Calculated properties

- monoclinic barium magnesium fluoride (Ba2Mg3F10) (space group C2/m): r2SCAN+rVV10 calculated band gap 8.23 eV